According to HSE06 on a learned potential's paths, O diffusion via vacancies in Cd2OS [I-42d] (ion charge: -2, path: the easiest) has a diffusion barrier of 1.75 eV. According to r²SCAN+rVV10, a (001)-oriented surface of Rb2ZnBr4 (rubidium tetrabromozincate) [Pnma] (top layer Rb, then 2 Br, from the bulk band edges) has a valence band maximum below the vacuum level of 6.20 eV.